Computed values

Al3Cu2Sr [Cmcm, #63]
functional: r2SCAN meta-GGA
formation energy: -0.34 eV per atom

SnZn5La2 [Cmcm, #63]
functional: r2SCAN+rVV10
mass density: 7.06 g/cm³
signed distance to the hull of all other phases (positive above): -1 meV/atom
crystal binding energy relative to isolated atoms: 3.07 eV per atom
electronic density of states at the Fermi level N(EF): 0.47 per eV per atom

CaMgO2 [Pmmn]
functional: r2SCAN meta-GGA
shear modulus of elasticity: 93 GPa
tensile modulus: 226 GPa

Cu2ErGe2(103) surface [I4/mmm, #139]
functional: r2SCAN meta-GGA
work function φ: 4.21 eV

IrFeSrO6 [P312, #149]
functional: HSE06 hybrid DFT
formation energy: -1.33 eV per atom

Zn5Fe2 [P3m1, #156]
functional: a learned potential, on slabs that it relaxed and DFT didn't
weighted surface energy ⟨γ⟩ from the Wulff construction (slabs optimised with an ML potential, not with DFT): 1.45 J m⁻²
relative area of the predominant {hkl} family on the equilibrium crystal shape (ECS), from MLIP-optimized slabs without DFT reoptimization: 41 %
flatness of the equilibrium crystal shape from slabs relaxed with a machine-learning potential rather than DFT: 1.025
elongation of the Wulff polyhedron based on surface slabs relaxed by a machine-learned force field instead of DFT: 1
Wulff particle sphericity Ψ (surface slabs relaxed by a machine-learning force field, not DFT): 0.94

BaCaTi2O6 [Fm-3m]
functional: HSE06 hybrid DFT
computed band gap Eg: 3.30 eV

NiBaTeO6 [P312, #149]
functional: r2SCAN meta-GGA
formation energy: -1.64 eV per atom